PdFeOTe in P4/nmm, (101) facet, film 7.0 angstroms in thickness by DFT (PBEsol) -> density of states N(E) averaged over approximately E_F ± 0.2 eV 0.808 states/eV per atom, spin polarization around the Fermi energy -44.97 %, largest local spin magnetic moment μ_spin 3.148 μ_B
Hg2SeTe in Cm by r2SCAN meta-GGA -> a 7.815 angstrom, cell parameter along the b axis 13.54 angstrom, c-axis lattice parameter 29.58 angstrom